DFT-r2SCAN gives YRhTe (F-43m) a max. thickness-shear k² of 0.2 %, a maximum e31,f of 0.13 C m⁻² and a highest piezoelectric harvester figure of merit of 0.11 GPa.

DFT-r2SCAN predicts that Ga2ZnSe2S2 (No. 5) has a max. thickness-shear k² of 0.4 %, a maximum e31,f of 0.11 C m⁻² and a highest piezoelectric harvester figure of merit of 0.15 GPa.